Computed values

At the RPBE on r²SCAN geometries level, Ti_Ir substitutional defect in amorphous Ir45Ta55 (mean over sites) (remark: not checked against measurements; a learned potential made the glass; only 1 site gave a value; sites were chosen for an easy hop of the host's atom) shows an E_bind to an adjacent Ir vacancy (> 0 for attraction) of -0.25 eV.

At the r2SCAN level, Bi substituting for Ir in amorphous Ir45Ta55 (mean value over the sites sampled) (remark: not checked against measurements; a learned potential made the glass; only 1 site gave a value; sites were chosen for an easy hop of the host's atom) shows an E_bind to an adjacent Ir vacancy (> 0 for attraction) of 0.32 eV and a migration barrier into a neighboring Ir vacancy of 0.31 eV.